Calculations on (In + P)-doped rutile TiO2 (16-f.u. cell, Ti sites substituted with 1 In and 1 P) (lowest-energy configuration found, relaxed to zero stress, space group Cm, parent rutile axes with a ≤ b) with GGA-PBEsol (remark: not checked against measurements; the cell is polar, so this may be a frozen ferroelectric's response; undoped rutile TiO2 comes out much too soft; includes local shifts around the defects) yield a polarization P from ionic displacements and formal charges of 15.4 μC/cm2.
With HSE06-D3(BJ)//r2SCAN+rVV10 with a CCSD(T) cluster correction, we obtain for the etch step (*Ge)2(*GeBr)GeBr + HF(g) → (*Ge)2(*GeBr)GeF + HBr(g) (HF replacing Br) on dimerized Ge(100)-(2×1) with one terminal Ge-Br bond per dimer atom (computational cell spanning 1.28 nm² in the surface plane) (remark: not checked against measurements) an adsorption energy of the pre-reaction complex (negative if exothermic) of -0.14 eV, a reaction energy from separated reactants to separated products of 0.65 eV, a ΔE (separated reactants → adsorbed products) of 0.41 eV and an energy required to desorb the volatile reaction product of 0.24 eV.
With LAK on r2SCAN geometries, we obtain for an O atom (bonded to 1 Ga and 3 Zn at 1.89 to 2.08 Å) in amorphous gallium zinc oxide with an atomic Ga:Zn ratio of 1:5 (defect-free, melt-quenched sample 6) (remark: such values missed their lab check; a learned potential made the glass) a ¹⁷O C_Q of 1.90 MHz.
With HSE06 (relaxed in HSE06), we obtain for interstitial hydrogen in amorphous indium tin oxide (In:Sn = 9:1) (153-atom supercell, sample 4, EF at the CBM, referenced to ½H2) (remark: a learned potential made the glass; not checked against measurements; includes a lasting rearrangement of the glass) a most-stable-site formation energy (charge -1, OH plus two adjacent trapped electrons) of 0.87 eV.
Calculations on the gas-phase ligand-exchange reaction InF3 + BBr3 → InBrF2 + BBr2F with ωB97X-D3(BJ) yield a 298 K reaction entropy at 1 bar of 15.4 J/(mol K) and a vibrational zero-point term in ΔrH of 2.9 kJ mol⁻¹.
Calculations on an O atom (neighbours Zn at 1.86 Å (which has 4 O), Zn at 1.98 Å (3 O), In at 2.07 Å (5 O); 2.67 Å from the defect) at interstitial H (charge -1; as H on metal; nearest metals Zn at 1.6 Å, In at 2.2 Å, Zn at 2.4 Å, Zn at 3.1 Å and In at 3.3 Å) in amorphous indium zinc oxide with an atomic In:Zn ratio of 1:2 with HSE06 ΔSCF on r2SCAN geometries (remark: not checked against measurements; a learned potential made the glass; usually not the lowest form at this charge; without the cell's charged background, about 0.2 eV higher per unit of positive charge) yield an O 1s core-level binding energy shift relative to the O average in the defect-free film of -0.58 eV.
Calculations on an O atom (bonded to 2 In and 1 Ga; 3.39 Å from the defect) at an O vacancy with one H 3.1 Å away (charge -1; as H on metal; the missing O was bonded to 3 Ga; the metals nearest to the vacant site are Ga at 1.6 Å, Ga at 2.3 Å, Ga at 2.6 Å, Ga at 3.0 Å and Zn at 3.2 Å) in amorphous mixed oxide of indium, gallium and zinc in the atomic proportions 1:4:1 with r2SCAN meta-GGA (remark: such values missed their lab check; a learned potential made the glass; it may ionize in a larger cell; metals trap two of the electrons, and in HSE06 such forms are almost never as stable as charge +1; includes a lasting rearrangement of the glass) yield a ¹⁷O C_Q of 5.79 MHz and a quadrupolar asymmetry of 0.22.
With GGA-PBEsol, we obtain for oxygen-deficient ferroelectric o-phase Hf0.5Zr0.5O2 (Pca2_1), uncompensated, O-site vacancy fraction 3.12% (coherent with the (111) plane of the polar phase at +2% biaxial strain, in its own most stable orientation, one SQS supercell (Hf16Zr16O62)) (remark: not checked against measurements) a shortest cell edge in the pseudocubic setting of 5.068 Å, an intermediate pseudocubic lattice parameter of 5.081 Å and a maximum pseudocubic lattice parameter of 5.286 Å.
With DLPNO-CCSD(T)/CBS//B3LYP-D4 plus ωB97M-V/SMD solvation, we obtain for the aqueous cleavage of the Si-Si bond of SiF3-SiH2BH3⁻ (a cluster model of boron-doped silicon) by F⁻ (with 3 extra explicit water molecules and 1 M etchant, via an associative route) (remark: this method missed its lab check; no saddle was found, so a constrained structure stands in for it; in ωB97M-V/SMD it lies below a neighboring minimum, so is no barrier from that side; continuum solvation is poor at so high a charge) a free energy of the Si–F bond-forming transition state TS1 relative to the isolated reactants at 25 °C of 41.6 kJ mol⁻¹.
With harmonic transition-state theory on rev-vdW-DF2, we obtain for Al(CH3CH(CH2)CH3)F2(ad) dissociation to AlF2(ad) + CH3CH(CH2)CH3(ad) over NiAl(100) (Al termination) (remark: this method missed its lab check on barriers) a log10 k_fwd (s⁻¹) at 200 °C of 5.3, a log10 k_fwd (s⁻¹) at 300 °C of 6.6, a log10 k_fwd (s⁻¹) at 400 °C of 7.5, a log10 of the site-normalized backward rate constant in s⁻¹ at unit coverages, 300 °C of 6.2 and a log10 of the reactive sticking coefficient at 300 °C of 0.0.
With r2SCAN+rVV10//rev-vdW-DF2, we obtain for atomic hydrogen adsorbed on the Rh(211) surface with 1.7 preadsorbed acetylacetonate ligands per nm² (1.78 nm² cell, acac: acetylacetonate) (remark: the same calculation in rev-vdW-DF2 missed its lab check on clean surfaces; the slab's lower magnetic state isn't used) an E_f [reference species: H2(g)] of -0.69 eV.
Calculations on Mo on Al's site near the interface of amorphous Al2O3 on monolayer MoS2 (2.0 Å into the amorphous Al2O3 from interface 1, at a site bonded to 4 O) with HSE06+D3(BJ) (remark: one site in one model; the defect moves or rebonds away from this site) yield a net spin magnetic moment in charge state +3 of 0.00 μ_B, a nearest-neighbor distance of the Mo atom, to O, charge state +3 of 1.672 Å and an intrinsic atomic orbital charge, Mo atom, q = +3 of 1.91 e.
Calculations on a P–F defect pair (P(Si)–F(O)) in sinoite (N2OSi2) (energetically preferred configuration in each charge state) with DD-r2SCAN (remark: the supercell may bias an open shell's anisotropy; not checked against measurements) yield a strain derivative of the defect formation energy, dE_f/dε, for biaxial tension in the (001) plane, q = +1, EF at the VBM of -78 meV/% and a strain derivative of the defect formation energy under uniaxial tension along [100], charge state +1, Fermi level at the VBM of -7 meV/%.
Calculations on N-doped ZnSe (F-43m, 3.4×10²⁰ cm⁻³, 1.56% of Se sites substituted) (neutral dopants on a regular lattice, r2SCAN cell of the dopant-free crystal, SOC off) with r2SCAN meta-GGA (remark: not checked against measurements) yield an impurity scattering potential for holes (rms matrix element times cell volume) at q = 0.48 Å⁻¹ and 0.13 eV from the valence band edge of 15 eV Å³.
With r2SCAN meta-GGA, we obtain for cation–anion codoped Pca2₁ HfO2 (La on 3.12% of cation sites, H on 1.56% of anion sites) (zero stress, one Hf31LaO63H SQS supercell, best unconstrained minimum-energy path found for switching 32 f.u.) (remark: not checked against measurements) a ferroelectric switching barrier of 64.5 meV per formula unit.
Calculations on layered hexagonal (held flat) GaN with In on 8.33% of the cation sites (clamped to the wurtzite phase's (0001) plane at +1% biaxial strain, one quasi-random Ga44In4N48 cell) with r2SCAN+rVV10 (remark: the same calculation in HSE06 missed its lab check) yield a theoretical band gap (counting any defect levels) of 2.0 eV.
With r2SCAN+rVV10//rev-vdW-DF2, we obtain for the elementary step RuCl2(CO)3* → RuCl(CO)3* + Cl* on Cl-covered Ru(0001) with 3.9 preadsorbed Cl atoms per nm² (1.02 nm² of surface per periodic cell) (remark: the same calculation in rev-vdW-DF2 missed its lab check on clean surfaces' barriers; the layer rearranges into a higher form than its reference, and a lower one may exist) an activation energy from the adsorbed reactant of 0.23 eV.
With LAK on r2SCAN geometries, we obtain for an O atom (bonded to 1 Ga and 2 Zn; 2.94 Å from the defect) at an O vacancy (charge 0; the missing O was bonded to 2 Ga and 1 Zn; nearest metals Ga at 1.0 Å, Ga at 2.0 Å, Zn at 2.4 Å, Zn at 3.1 Å and Zn at 3.6 Å) in amorphous In-Ga-Zn oxide (In:Ga:Zn = 1:3:6) (remark: such values missed their lab check; a learned potential made the glass) a ¹⁷O C_Q of 4.38 MHz.
Calculations on a C atom (bonded to O and Mo, and to O of the surface) of intact adsorbed Mo(CO)6 on clean h-La2O3(0001) surface (adsorbed at a surface density of 0.83 × 10¹⁴ per cm²) with r2SCAN ΔSCF on r2SCAN+rVV10 geometries (remark: its lab check passed, but had no case like this; a bond of the surface opens; a little less sure, as it converged slowly) yield an EB(C 1s) (adsorbate-free surface E_vac = 0, calibrated to one experimental line) of 291.28 eV.
With HISS, we obtain for Y-site Ti in cubic O3Y2 (Y site with O coordination number 6 and average bond distance 2.28 Å, supercell moment 1 μB for charge +2, 0 μB for charge +1, metastable atomic arrangement for charge +1) (remark: the host also self-traps holes; from an extrapolated curve; such barriers missed their lab check, and real ones can be far lower) an activation barrier for capture of a hole at charge +1, Marcus model of 0.08 eV.
Calculations on a Si dangling bond (backed by two O and one Si) with added F near the interface of SiO2 on Si(001) (model 2) (distance from interface 1 into the amorphous SiO2: 0.9 Å) with HISS (remark: one site in one model; a nearby site is lower; a lower state of another sort isn't counted; the site was built around H, so may be tight; a lower structure may be missing; not checked against measurements) yield a binding energy of F relative to a free F atom (positive if bound), charge state 0 before and after binding of 6.55 eV.
Calculations on an O–H defect pair (O(i)–H(i)) in beta-Ga2O3 (μ_tot(q = +2) = 1 μB, μ_tot(q = +1) = 0 μB) with HISS (remark: the pair isn't bound at some charges; such barriers missed their lab check, and real ones can be far lower) yield an electron capture barrier Eb (classical, CCD, initial charge state q = +2) of 0.59 eV and a Marcus barrier for electron capture in charge state +2 of 0.69 eV.
With r2SCAN+rVV10, we obtain for C2H5OH adsorbed on bare Ag(111) (non-dissociative adsorption, θ = 0.87 nm⁻²) a Q_Bader(adsorbate), net of -0.01 e and a ΔWF on adsorption of -0.51 eV.
Calculations on the reaction Ni(acac)2* → Ni(acac)* + acac* on Ni/Si-terminated NiSi(111) precovered with 5.2 Cl per nm² (1.54 nm² cell, acac: acetylacetonate) with r2SCAN+rVV10//rev-vdW-DF2 (remark: the same calculation in rev-vdW-DF2 missed its lab check on clean surfaces' barriers; the layer rearranges into a higher form than its reference, and a lower one may exist; the search may have missed a lower arrangement of the layer; a lower path may have been missed; any barrier to entering the layer is left out; the saddle is mainly another motion than the bond's breaking; DFT didn't follow the whole path) yield a transition-state energy referenced to the vapor-phase reactant of -1.18 eV.
Calculations on the reaction Zn(C2H5)2(g) + H* → ZnC2H5* + C2H6(g) (exchange with a surface group; the molecule's C atom bonds to the surface group's H atom, and the rest of the molecule stays on the surface) at a surface P atom on H-covered In0.5Ga0.5P(001)-2×2 (one H on each dimer, 1.28 nm² cell) with RPBE//r2SCAN+rVV10 (remark: not checked against measurements; one random arrangement of the alloy) yield a ΔE‡ relative to the adsorbed reactants of 0.66 eV, an energy of the transition state with respect to the infinitely separated reactants of 1.05 eV, a ΔE‡_rev (adsorbed products → TS) of 1.60 eV and an overall Ea (max. rise from any state to a later state, incl. desorption) of 1.05 eV.
With r2SCAN+rVV10, we obtain for the etch step H(g) → H (on the site's neighbour Ge), with the surface's Ge-Ge parted (the first reaction of H• near the Ge-Ge back bond of (*Ge)(*Si)(*SiF)GeF) on F-terminated Si0.5Ge0.5(100)-(2×1) with one F per dimer atom (near the site: one Ge that starts bonded to Si at 2.37, Ge at 2.43, Ge at 2.45 and Ge at 2.45 Å, 1.22 nm² cell) (remark: its k-points omit Γ, so the gap may be too wide; one random arrangement of the alloy) a slab HOMO energy vs. vacuum before the reaction step of -7.05 eV and a position of the slab's lowest empty level prior to reaction, with the vacuum level set to zero of -5.64 eV.
Calculations on an O atom (bonded to 1 Ga and 2 Zn; 3.01 Å from the defect) at interstitial H (charge +1; as a hydroxyl; nearest metals Ga at 2.6 Å, Zn at 2.6 Å, In at 2.7 Å, In at 2.7 Å and In at 2.7 Å) in amorphous In-Ga-Zn oxide (In:Ga:Zn = 2:3:1) with r2SCAN meta-GGA (remark: such values missed their lab check; a learned potential made the glass; the structure isn't a minimum in HSE06; includes a lasting rearrangement of the glass) yield a ¹⁷O C_Q of 3.65 MHz and a quadrupolar asymmetry of 0.66.
With HSE06 hybrid DFT, we obtain for a vacancy–Se defect pair (V(Ga)–Se(As)) in ZB AsGa (charge -1, spin 1/2, about Cs symmetry, nucleus: Ga with 4 As at 2.43 to 2.48 Å, 2.43 Å from the atom with the most spin, mean of 2 alike) (remark: probably depends on the cell's size; rough, as it's sensitive to the k-mesh; the isotropic part lacks core polarization) a smallest-magnitude principal value of the ⁶⁹Ga hyperfine tensor of -30.5 MHz, a ⁶⁹Ga principal hyperfine coupling constant (second largest in magnitude) of -36.2 MHz and a largest-magnitude principal value of the ⁶⁹Ga hyperfine tensor of -38.0 MHz.
Calculations on the third transition state in the aqueous cleavage of the Si-Si bond of Si(SiH3)(OH)2-SiH3 (a cluster model of silicon) by HF (6 further explicit waters, etchant at 1 mol/L, associative path; at this point: H transfer) with ωB97M-V/SMD//B3LYP-D4 yield a central Si atomic charge (IAO) of 1.56 e and a leaving Si atom charge (IAO) of -0.11 e.
Calculations on the reaction Se-Se + HCl → Se-Cl + H-Se of one molecule with one Se-Se bond in As2Se3 (amorphous) (reacting bond 2.36 Å long, chosen for a low transition-state energy, attacked atom Se bonded to 1 Se and 1 As, leaving atom Se bonded to 1 Se and 1 As, angle 99° to the bond) with rev-vdW-DF2 on r2SCAN+rVV10 geometries (remark: the same calculation in r2SCAN+rVV10 missed its lab check on reaction energies; a learned potential made the glass) yield a ΔEr with respect to the isolated gas molecule and the empty glass host (exothermic if < 0) of 0.44 eV.
With ωB97M-V/C-PCM//B3LYP-D4, we obtain for Ti–N bond scission by H3PO4(aq) in the TiF3-NH2 cluster model of an oxidized Ti nitride surface (extra explicit H2O: 3, etchant: 1 mol/L, path: alternative to lowest found, mechanism: metal binds incoming group first) (remark: this method missed its lab check; the metal has fewer neighbors than in many solids, so may react far more easily than its film; the metal may hold too few waters; ωB97M-V's barriers on metals are below measured ones) an effective activation Gibbs energy at 25 °C (maximum rise above the lowest preceding minimum, reactants included) of 46.4 kJ mol⁻¹.
Calculations on the prereaction complex for gas-phase formation of NiBrCl and HCl from NiCl2 and HBr by protonolysis (triplet spin state) with ωB97X-D3(BJ) yield a separation of the hydrogen and chlorine atoms between which the reaction forms a bond of 2.94 Å and a MBO(H–Cl) for the bond formed during the reaction of 0.00.